DFT results

GFN1-xTB (tight binding) predicts that SnSi₄ [R3m] (-2.4% isotropic strain within the (0001) plane) has a total energy per atom referenced to zero strain of 12.37 meV/atom and a mean in-plane normal stress in the tension-positive convention of -3.478 GPa.
PET-OMat-S+D3(BJ) (machine-learned potential) gives In3AlPAs3 [R3m] (-0.75% biaxial strain in the (0001) plane) a total energy per atom referenced to zero strain of 1.249 meV/atom and a mean in-plane normal stress in the tension-positive convention of -0.994 GPa.
r2SCAN+rVV10 predicts that Cu4Zn4AsP3 [P-43m] (+3% biaxial strain in the (001) plane) (remark: doubtful) has a total energy per atom referenced to zero strain of 8.227 meV/atom.
PET-OMat-S (machine-learned potential) gives HfZr2Ti3N6 [C2/m] (-1.5% biaxial strain in the (001) plane, other dimensions held) a total energy per atom referenced to zero strain of 9.843 meV/atom and a mean in-plane normal stress in the tension-positive convention of -9.874 GPa.
DFT-r2SCAN gives Ga₂AsCl [Pmn2₁] (+2% isotropic strain within the (001) plane) a total energy per atom referenced to zero strain of 2.751 meV/atom and a mean in-plane normal stress in the tension-positive convention of 0.936 GPa.
DFT-PBEsol predicts that TiSiO₄ (titanium orthosilicate) [Cmmm] (uniaxially strained by +4.5% along [001], zero transverse strain) has a total energy per atom referenced to zero strain of 29.27 meV/atom and a uniaxial stress (tension positive) of 22.25 GPa.
MACE-MPA-0+D3(BJ) (machine-learned potential) gives Bi₂Sb₂Se₃Te₃ [R3m] (+2% (0001) biaxial strain, out-of-plane dimension fixed) a total energy per atom referenced to zero strain of 6.599 meV/atom and a mean in-plane normal stress in the tension-positive convention of 1.671 GPa.
PET-OMat-S (machine-learned potential) gives w-boron nitride (+0.5% isotropic strain within the (10-10) plane) a total energy per atom referenced to zero strain of 0.900 meV/atom and a mean in-plane normal stress in the tension-positive convention of 4.766 GPa.
PET-OMat-S (machine-learned potential) predicts that InGa₃N₄ [P3m1] (uniaxially strained by -3% along [0001], zero transverse strain) has a total energy per atom referenced to zero strain of 11.68 meV/atom and a uniaxial stress (tension positive) of -9.886 GPa.
vdW-DF-cx gives Ca₃AsSb [Pmm2] (-1% isotropic strain within the (001) plane) a total energy per atom referenced to zero strain of 1.481 meV/atom and a mean in-plane normal stress in the tension-positive convention of -0.680 GPa.
SevenNet-l3i5 (machine-learned potential) gives ZrTiO4 [I-4m2] (-0.5% uniaxial strain along [110]) a total energy per atom referenced to zero strain of 0.122 meV/atom and a uniaxial stress (tension positive) of -0.579 GPa.
DFT-PBEsol gives In₇Te₁₀ [R32] (+2.4% isotropic strain within the (11-20) plane) a total energy per atom referenced to zero strain of 4.417 meV/atom and a mean in-plane normal stress in the tension-positive convention of 0.786 GPa.